Formula & Symmetry & System & Functional & Remark & Result \\
\hline
AuScSi & P-6m2, hexagonal & cell and coordinates from the r²SCAN meta-GGA & PBEsol + Boltzmann transport with a constant mean free path & the same calculation in r2SCAN missed its lab check; a component's sign depends on the scattering that is assumed & initial slope dρ_H/dB of the ordinary Hall resistivity for B ∥ a at 295 K (negative if electron-like) -29.5 ×10⁻¹⁰ m³/C; low-field ordinary Hall coefficient RH at 295 K for B ∥ c 38.3 ×10⁻¹⁰ m³/C; direction-averaged ordinary low-field Hall coefficient RH at 295 K (negative for electrons) -6.92 ×10⁻¹⁰ m³/C \\
a-C:H with 36 at.% H (modeled as C96H54) & - & one NO molecule & transition-state theory on PBE0-D3(BJ) on r2SCAN+rVV10 geometries & not checked against measurements; the glass is a bond-switching model; the search can miss sites where the gas takes an electron or reacts; may hold only below about 10^5 Pa; uncertain by an order of magnitude or more; a real film may be far more permeable; in some cells a lower path may be missing, or the barrier is only a lower bound for its path, or the gas reacts beyond the saddle & log10 permeability in mol/(m s Pa) at 25 °C (dilute-gas limit, median of 5 cells) -39.8 \\
low-density amorphous InGaZnO4 (5.53 g/cm³) & - & Zn atom (bonded to 4 O; 3.25 Å from the defect) at an O vacancy holding two H (charge 0; as two H on metals; the missing O was bonded to 3 In and 1 Ga; nearest metals Ga at 1.9 Å, In at 2.3 Å, In at 2.4 Å, In at 2.8 Å and In at 3.6 Å) & r²SCAN & such values missed their lab check; a learned potential made the glass; includes a lasting rearrangement of the glass & ⁶⁷Zn quadrupole coupling C_Q (eQV_zz/h) 23.1 MHz; EFG asymmetry parameter η 0.83 \\
NH3 + O → NH2 + OH reaction with all species adsorbed on Al/Co-terminated CoAl(110) & - & - & harmonic transition-state theory on RPBE//rev-vdW-DF2 & a lower minimum lies just before the saddle & log10 of the forward rate constant in s⁻¹ at 200 °C, per site at unit coverages 3.0; log10 of the forward rate constant in s⁻¹ at 300 °C, per site at unit coverages 4.6; log10 of the forward rate constant in s⁻¹ at 400 °C, per site at unit coverages 5.8 \\
TiO2 (rutile) & - & commensurately strained (001) film on SnO2, I-4 structure, indexed on the ideal rutile cell with a ≤ b & PBEsol & not checked against measurements & lattice parameter a 4.769 angstrom; length of lattice vector b 4.769 angstrom; length of lattice vector c 2.891 angstrom; volume per formula unit 32.87 Å³ \\
AlN & P6_3mc, hexagonal & B4 phase, fixed isotropic pressure 8 GPa, tensile axis [0001], all other stresses relaxed, hydrostatic state as the reference for stress and strain & PBEsol & - & true stress at 15% elongation 47.9 GPa; true stress at 17.5% elongation 51.1 GPa; true stress at 18.8% elongation 51.3 GPa; true stress at 20% elongation 51.1 GPa; true stress at 21.2% elongation 49.5 GPa; true stress at 22.5% elongation 47.4 GPa \\
H adatom on the mixed Al/Ir-terminated IrAl(110) surface & - & weakest-bound H at 9.8 atoms/nm² (5/cell), most stable site, others still adsorbed & rev-vdW-DF2 & - & H z-coordinate relative to the top atoms of the clean slab (positive towards vacuum) 1.16 angstrom; H–Ir nearest-neighbour distance 1.64 angstrom; distance d(H–H) to the nearest H 2.01 angstrom; distance d_H–H to the nearest neighbouring H of the overlayer 2.01 angstrom; Bader charge of the hydrogen atom -0.19 e \\
gas-phase reaction Ga(dmae) → Ga + dmae & - & dmae: 2-dimethylaminoethoxo & r2SCAN-D4//PBE0-D3(BJ) & not checked against measurements & bond dissociation enthalpy at 298 K 399.7 kJ/mol \\
the gas-phase dissociative electron attachment e⁻ + TaEt → Ta⁻ + C2H5 & - & - & CCSD(T)//ωB97X-D3(BJ) & not checked against measurements; an atom's spin-orbit lowering may be too small & thermochemical threshold at 0 K 2.30 eV \\
clean Ru(0001) & - & reaction Si(nPr)Cl3 → SiC3H7* + Cl* + Cl* + Cl* (Si(nPr)Cl3 = trichloro(propyl)silane), cell footprint 1.01 nm² & optB88-vdW//r2SCAN+rVV10 & not checked against measurements & reaction energy to the adsorbed products relative to the separated reactants (annealed surface) -3.92 eV \\
amorphous In3GaZn2O8 with an amorphous Al2O3 overlayer & - & O vacancy with added F (charge +1; 2.6 Å into the amorphous In3GaZn2O8 from the interface; nearest its centre are F at 0.0 Å, In at 2.1 Å and In at 2.4 Å) in a stack & PBEsol on HSE06 geometries & atoms' shifts narrowly missed their lab check; one small model of the interface & initial-state ΔBE(O 1s) due to the defect (single atom, higher ΔBE of 2 site types 2.8 Å from defect center) 0.64 eV; initial-state contribution to the defect-induced Zn 2p binding-energy shift of an atom 3.1 Å from the defect's center 0.22 eV; initial-state contribution to the defect-induced O 1s binding-energy shift of an atom 3.1 Å from the defect's center 0.31 eV; initial-state contribution to the defect-induced O 1s binding-energy shift of an atom 3.2 Å from the defect's center 0.26 eV; initial-state contribution to the defect-induced Zn 2p binding-energy shift of an atom 3.2 Å from the defect's center 0.21 eV; mean defect-induced chemical shift of the oxygen 1s binding energy (initial state, 2 atoms, lower-valued of 2 environments at 3.3 Å from the defect centre) 0.27 eV \\
trisilylamine adsorbed on bare MgO(100) & - & coverage 0.71 per nm², reacted: 2 of its Si on 1 O, its N on 1 Mg, 3 of its H on 1 Mg, rearranged, and in the adsorbate 1 Si-H bond opened and 1 Si-H bond formed & rev-vdW-DF2//r2SCAN+rVV10 & not checked against measurements; other products may be lower & ΔE_ads, reactive, from the gas phase (exothermic < 0) -1.01 eV \\
W(110) with 0.9 Cl per nm² on its terrace & - & etch step *WO2 + *Cl → WO2Cl(g) (the W is an adatom, and takes Cl from the terrace), 1.13 nm² cell & rev-vdW-DF2//r2SCAN+rVV10 & not checked against measurements; a higher saddle may lie on the way; the open-shell product is less sure & Ea,overall (largest rise from any state to a later one, incl. desorption) 5.83 eV \\
O vacancy in amorphous In–Ga–Zn–O with a cation ratio In:Ga:Zn of 5:1:6 & - & independent structural model 4 with 162 atoms & HISS + transition-state theory with r2SCAN prefactors & a learned potential made the glass; not checked against measurements & base-10 logarithm of the defect diffusivity in cm²/s at 100 °C in the +2 charge state -18.8; base-10 logarithm of the defect diffusivity in cm²/s at 200 °C in the +2 charge state -15.2; base-10 logarithm of the defect diffusivity in cm²/s at 300 °C in the +2 charge state -12.8; base-10 logarithm of the defect diffusivity in cm²/s at 400 °C in the +2 charge state -11.2 \\
electron-induced dipolar dissociation of gaseous PH2Br into H⁻ and PHBr⁺ & - & - & PBE0-D3(BJ)//ωB97X-D3(BJ) & not checked against measurements & thermochemical threshold at 0 K 11.57 eV \\
gas-phase oxygen transfer Ir(C2H4)Cp + N2O → IrO(C2H4)Cp + N2 & - & - & transition-state theory with Eckart tunneling on PBE0-D3(BJ)//ωB97X-D3(BJ) & the same calculation in ωB97M-V missed its lab check on rates; spin-contaminated & log10 of the high-pressure-limit rate constant (cm³ molecule⁻¹ s⁻¹) at 100 °C -17.7; log10 of the high-pressure-limit rate constant (cm³ molecule⁻¹ s⁻¹) at 200 °C -17.0; log10 of the high-pressure-limit rate constant (cm³ molecule⁻¹ s⁻¹) at 300 °C -16.4; log10 of the high-pressure-limit rate constant (cm³ molecule⁻¹ s⁻¹) at 400 °C -15.9 \\
electron-impact dissociative attachment of GeH2(NH2) gas forming GeH(NH2) and H⁻ & - & - & PBE0-D3(BJ)//ωB97X-D3(BJ) & not checked against measurements & thermochemical threshold at 0 K 1.14 eV \\
LaNiIn4 & Cmcm & r2SCAN structure, axes a < c < b & HSE06 & - & ballistic-limit conductance per cross-sectional area, current crossing the (001) plane 0.397 ×10¹⁵ S/m²; ballistic-limit conductance per cross-sectional area, current crossing the (100) plane 0.442 ×10¹⁵ S/m²; ballistic-limit conductance per cross-sectional area, current crossing the (010) plane 0.298 ×10¹⁵ S/m²; ballistic-limit conductance per cross-sectional area, current crossing the (110) plane 0.433 ×10¹⁵ S/m²; ballistic-limit conductance per cross-sectional area, current crossing the (101) plane 0.424 ×10¹⁵ S/m²; ballistic-limit conductance per cross-sectional area, current crossing the (011) plane 0.379 ×10¹⁵ S/m² \\
hydroxylated α-Al2O3(1-102) with terminal and bridging OH densities of 4.1 and 4.1 nm⁻² & - & band of the O-H stretch of hydrogen-bonded OH bonded to three Al (5 modes per cell), cell covering 1.2 square nanometres & r2SCAN+rVV10 & such values missed their lab check in r2SCAN+rVV10; rough for a hydrogen-bonded group & anharmonic vibrational frequency in the Morse approximation 2520 1/cm \\
surface reaction TiCl3(a) → TiCl2(a) + Cl(a) on the Si termination of TiSi(210) (unit cell axes b < c < a) & - & - & rev-vdW-DF2 & - & transition-state Ti–Cl bond length for the bond being broken 3.09 angstrom; transition-state imaginary-mode wavenumber with immobile slab atoms, sign dropped 99 1/cm; q_ads(TS), net Bader charge -0.70 e; zero-point energy correction to the forward activation energy -0.02 eV \\
polar o-ZrO2 with 6.25% of the cations replaced by Sc and 1.56% of the O sites left vacant as compensation & - & uniform cation-plane-crossing switching path through Pbcm (oxygen crosses), (111) film, ε_biax = 0%, one quasirandom Zr30Sc2O63 cell & r2SCAN+rVV10 & - & mean anion displacement relative to the cations 0.710 angstrom; average dynamical charge per anion along the switching path -2.01 e \\
bare (100) face of TiN & - & reaction WF6 → WF5* + F* at a full inhibitor layer of acetylacetone (enol) (bound by Hacac → C5H7O2* + ½ H2; 3.4 per nm²), surface cell area 1.78 nm², p = 10 Pa & transition-state theory on optB88-vdW//r2SCAN+rVV10 & not checked against measurements; a product has no bond to the surface, and might desorb; each molecule is taken to wait as the bound ion; its electronic state is in doubt; the adsorbed precursor is ionized, so this holds only at about one per cell; the product can fall back, so it assumes a further step that takes 1 s; with estimated vibrations & log10 of the site-normalized net reaction rate in s⁻¹ at 250 °C, with competing channels neglected -12.1; log10 of the site-normalized net reaction rate in s⁻¹ at 400 °C, with competing channels neglected -9.6; log10 of the site-normalized net reaction rate in s⁻¹ at 550 °C, with competing channels neglected -9.6 \\
initially bare Mo(110), after adsorbing 3.6 Br per nm² & - & reaction Br(g) → Br(surface), 0.84 nm² cell & RPBE//r2SCAN+rVV10 & r2SCAN+rVV10 missed its lab check & average ΔE of reaction over the coverage range from zero to the present coverage -3.47 eV \\
aqueous half-reaction [Fe(NH2OH)(H2O)5]³⁺ + e⁻ ⇌ [Fe(NH2OH)(H2O)5]²⁺ & - & ligand, in any protonation state: hydroxylamine & LC-ωPBE-D3(BJ)/SMD//B3LYP-D4 with no outer waters and a literature proton hydration energy & the same calculation in ωB97M-V/SMD missed its lab check; the method's mean absolute error on like measurements is 0.44 V & standard half-cell reduction potential versus SHE 1.54 V \\
the aqueous equilibrium [Ce(H2O)9]⁴⁺ + C2O4²⁻ ⇌ [Ce(C2O4)(H2O)6]²⁺ + 3 H2O & - & ligand, in any protonation state: oxalate & LC-ωPBE-D3(BJ)/SMD//B3LYP-D4 with no outer waters & the same calculation in ωB97M-V/SMD missed its lab check; the method's mean absolute error on like measurements is 8.8 log units & log stability constant (log₁₀ K) at 25 °C 29.0 \\
bare GaP(110) surface & - & reaction Mg (adatom) + Ga (top layer) → Mg (top layer) + Ga (adatom) (an adatom's exchange into the top layer), cell cross-section 1.25 nm² parallel to the surface & transition-state theory on rev-vdW-DF2//r2SCAN+rVV10 & not checked against measurements & decadic logarithm of the kinetic constant for passing over the barrier, k in s⁻¹, at 400 °C 5.4; decadic logarithm of the kinetic constant for passing over the barrier, k in s⁻¹, at 550 °C 6.8; decadic logarithm of the kinetic constant for passing over the barrier, k in s⁻¹, at 700 °C 7.8 \\
ZrHfO4 & Pc, monoclinic & La-for-Hf substitution adjacent to interstitial H, chemically ordered alloy, most stable configuration at every charge state & HSE06 & not checked against measurements & CTL (0/-2) referenced to the valence band edge, cell volume changed hydrostatically by -1.5% 3.880 eV; CTL (0/-2) referenced to the valence band edge, cell volume changed hydrostatically by +1.5% 3.860 eV; ε(0/-2) − E_VBM at -2% biaxial (001) strain 3.781 eV; ε(0/-2) − E_VBM at +2% biaxial (001) strain 3.939 eV; (0/-2) charge transition level above the VBM at -1% strain under uniaxial stress along [100] 3.836 eV; (0/-2) charge transition level above the VBM at +1% strain under uniaxial stress along [100] 3.893 eV \\
elementary step SiHI3* + * → SiHI2* + I* on NbSi2(10-12) with Si termination & - & - & rev-vdW-DF2 & this method missed its lab check; the barrier may be too low, as DFT didn't follow the whole path & apparent activation energy relative to the gas-phase reactant -1.63 eV \\
amorphous In-Ga-Zn oxide (In:Ga:Zn = 1:2:1) & - & Zn atom (neighbours O at 1.94, 1.97, 2.01 and 2.05 Å; nearest metal In at 2.96 Å; 4.78 Å from the defect) at an O vacancy holding two H (charge +1; as H2; the missing O was bonded to 1 In, 1 Ga and 1 Zn; nearest metals Ga at 2.0 Å, Zn at 2.0 Å, In at 2.9 Å, Ga at 3.1 Å and Ga at 3.2 Å) & LAK on r2SCAN geometries & a learned potential made the glass; this form is never the stable one in HSE06 & s-channel spin population in the atom's projector augmented-wave sphere 0.003 electrons; atomic p spin population (PAW sphere) 0.003 electrons; on-site d spin population (PAW sphere) 0.001 electrons \\
ZrN & Fm-3m, cubic & sheared along [11-2] on (111), cell otherwise free to relax & RPBE & not checked against measurements; in r2SCAN an instability sets in before the peak & engineering shear strain γm corresponding to the stress maximum 42 % \\
Y-doped layered hexagonal GaN (16.7% of cation sites, layers held flat) & - & epitaxial constraint: wurtzite-phase (0001), biaxial strain -1%, single quasirandom configuration, Ga40Y8N48 & r2SCAN+rVV10 & - & Bader charge of Ga (average) 1.65 e; Bader charge of Y (average) 2.00 e; Bader charge of N (average) -1.71 e \\
interstitial Cs in a-SiCN:H with 39 at.% H & - & net charge +1, mean of the cells & r²SCAN & the glass is a bond-switching model & QTAIM charge of Cs at the transition state of migration 0.87 e; total magnetic moment at the transition state of migration 0 μB; closest-atom distance from Cs in the transition-state configuration for migration 2.53 angstrom; strain energy of the glass at the transition state of migration 0.69 eV \\